tetragonal Sc8Te3S (space group I4mm) / DFT (PBEsol) (remark: doubtful: the cell and its end members may not have kept one structure) / excess enthalpy over a mechanical mixture of P4/nmm Sc2S and P4/nmm Sc2Te: 54.80 meV per atom